r2SCAN molecular dynamics gives one impact of a neutral 25 eV F atom on F-terminated Si(100)-(2×1) (one F per dimer atom) (perpendicular incidence, path 1.31 Å from one Si lying 2.5 Å below the top and 0.63 Å from a second Si lying 3.9 Å below the top, slab temperature 0 K, depths referenced to the highest host atom, positive downward) (remark: one trajectory, not a mean) a distance from the projectile to the nearest atom at 0.6 fs of 2.86 Å, a distance from the projectile to the nearest atom at 4.5 fs of 2.47 Å, a distance from the projectile to the nearest atom at 8.4 fs of 2.20 Å, a distance from the projectile to the nearest atom at 12.4 fs of 2.10 Å, a distance from the projectile to the nearest atom at 16.3 fs of 2.19 Å and a distance from the projectile to the nearest atom at 20.1 fs of 2.46 Å.